Q: What does MACE-MPA-0 (machine-learned potential) give for V4Ni3 (space group P6/mmm)?
A: The formation energy is -0.2 eV/atom.